Simulation summary

compound; space group; case; theory; remark; result
monoclinic Cd4SSe3; C2/m; -; r²SCAN; doubtful: the average over energy may be far from the value at the Fermi level itself, and can even change the other way; near-Fermi-level density of states (DOS, window half-width ≈ 0.4 eV) 0.218 states/eV per atom
tetragonal Ru3CoNi2Al6; I4/mmm; -; r²SCAN-L; -; near-Fermi-level density of states (DOS, window half-width ≈ 0.4 eV) 0.264 states/eV per atom
cubic TiV2Ir; F-43m; Hf_V (next to 4 Ti and 4 V), on 1 of 16 sublattice sites; PBEsol; -; near-Fermi-level density of states (DOS, window half-width ≈ 0.4 eV) 0.841 states/eV per atom
Mg5ZnGa6; Immm; -; HISS; -; near-Fermi-level density of states (DOS, window half-width ≈ 0.4 eV) 0.294 states/eV per atom
Nb3AlC; Cmcm; neutral Al-on-Nb antisite (15-fold site), 30-atom cell; HISS; -; near-Fermi-level density of states (DOS, window half-width ≈ 0.4 eV) 0.337 states/eV per atom
tetragonal ZrS; P4/nmm; Ir_Zr, on 1 of 16 sublattice sites; LDA; doubtful: the cells may differ in a second way, such as a distortion that only some of them made, so their differences needn't come from the stated change; near-Fermi-level density of states (DOS, window half-width ≈ 0.4 eV) 0.533 states/eV per atom
tetragonal SrCa3Ag8Al8; I4mm; -; HISS; -; "near-Fermi-level density of states (DOS, window half-width ≈ 0.4 eV) 0.409 states/eV per atom; ΔE_mix vs. P4/nmm SrAg2Al2 and P4/nmm CaAg2Al2 0.244 meV atom⁻¹"
Ti3TaCoAl5; P4mm; -; r²SCAN-L; -; near-Fermi-level density of states (DOS, window half-width ≈ 0.4 eV) 0.702 states/eV per atom